Calculated properties

When monoclinic Li3Y2PuSe6 [C2/m] is calculated with r2SCAN, the calculated bandgap energy is 1.0 eV.